PBEsol run on α-cristobalite SiO2(101) slab bearing 4.9 single silanols (≡Si-OH) per square nanometer of surface, band of the rock of CH3 bonded to N (mixed with the antisymmetric N-C stretch of CH3 bonded to N; the 3rd highest in wavenumber of 3 such; one mode per cell) at the reacting site after the step O-SiMe3* + Sn(NMe2)4 → O-Sn(NMe2)3* + SiMe3(NMe2) (earlier: SiMe3(NMe2) binds at O-H and loses NMe2 as HNMe2), A_cell = 1.6 nm² (remark: not checked against measurements; the product may have lower forms; rough, from few k-points) finished: infrared intensity per cell, sum of the two in-plane polarizations = 1.5 km/mol
rev-vdW-DF2 run on Si(110) surface with all other sites capped by H, band of the bend of SiH bonded to Ge and two Si (mixed with the bend of SiH bonded to three Si; 3 modes per cell) beside the reacting site before the step SiH2Cl2(g) → SiHCl2* + H* (at two bonded surface atoms (bare Ge and bare Ge)), A_cell = 1.3 nm² (remark: not checked against measurements) finished: absolute IR intensity A per cell (E-field perpendicular to the surface) = 2.6 km/mol
rev-vdW-DF2 run on pristine Mo(110), band of the up-and-down vibration of H bonded to three Mo (mixed with the in-plane vibration of H bonded to three Mo; one mode per cell) at the reacting site after the step NMe2* → MeN=CH2* + H* (earlier: NMe2 is adsorbed alone), A_cell = 1.1 nm² (remark: not checked against measurements; the product may have lower forms) finished: absolute IR intensity A per cell (E-field perpendicular to the surface) = 0.7 km/mol
rev-vdW-DF2 run on hydroxylated wurtzite ZnO(0001) (5.6 bridging OH/nm²), band of the symmetric Mo-O stretch of O bonded to Mo and Zn (one mode per cell) at the reacting site after the step O-H* + MoO2Cl2 → O-MoO2Cl* + HCl, A_cell = 1.1 nm² (remark: not checked against measurements; the slab has an unscreened polarization field; the product may have lower forms) finished: absolute IR intensity A per cell (E-field perpendicular to the surface) = 44 km/mol
rev-vdW-DF2 run on β-Si3N4(0001) with 6.0 NH2 and 6.0 NH per nm², band of the symmetric N-H stretch of weakly hydrogen-bonded NH2 bonded to Si (one mode per cell) at the reacting site before the step N-HfCl(NH2)2* + NH3 → N-Hf(NH2)3* + HCl (earlier: HfCl4 binds at N-H and loses Cl as HCl, then NH3 replaces the grafted group's Cl with NH2, releasing HCl (twice)), 1.5 nm² cell (remark: not checked against measurements) finished: absolute IR intensity A per cell (E-field perpendicular to the surface) = 1.4 km/mol
PBEsol run on pristine Ru(0001), band of the bend of CH bonded to two C and Ru (mixed with the C-C stretch of CH bonded to two C and Ru; C-C stretch of CH bonded to two C; the 4th highest in wavenumber of 6 such; 2 modes per cell) at the reacting site before the step C5H5* + H* → CpH (earlier: CpH dissociates at a bond to H), A_cell = 1.0 nm² (remark: not checked against measurements) finished: absolute IR intensity A per cell (E-field perpendicular to the surface) = 0.2 km/mol
r²SCAN+rVV10 run on amorphous InGaZnO4 surface with 6.9 OH groups per nm², band of the O-H stretch of weakly hydrogen-bonded OH bonded to two Zn (one mode per cell) at the reacting site after the step O-AlCl2* + H2O → O-AlCl(OH)* + HCl (earlier: AlCl3 monomer binds at O-H and loses Cl as HCl), A_cell = 1.2 nm² (remark: not checked against measurements; one small patch, and a learned potential made the glass; noisy force constants; the product may have lower forms) finished: absolute IR intensity A per cell (E-field perpendicular to the surface) = 12 km/mol
r²SCAN+rVV10 run on fully passivated Ge(100)-2×1 with one SH on each dimer atom along one side of the row and one H on each along the other, band of the bend of SH bonded to Ge (3 modes per cell) at the reacting site before the step S-H* + Hf(NMe2)4 → S-Hf(NMe2)3* + HNMe2, A_cell = 1.3 nm² (remark: not checked against measurements) finished: absolute IR intensity A per cell (E-field perpendicular to the surface) = 4.3 km/mol
r²SCAN+rVV10 run on amorphous HfO2 surface with 6.7 OH groups per nm², band of the torsion of OH bonded to Hf (one mode per cell) at the reacting site before the step O-H* + HfCl4 → O-HfCl3* + HCl, A_cell = 1.2 nm² (remark: not checked against measurements; one small patch, and a learned potential made the glass) finished: absolute IR intensity A per cell (E-field perpendicular to the surface) = 29 km/mol